Computed values

We ran r2SCAN+rVV10 on a film of Fe2B(001) on ZrGeO4(001) and found that its shortest distance across is 1.91 Å and its interface dipole is 0.175 eV.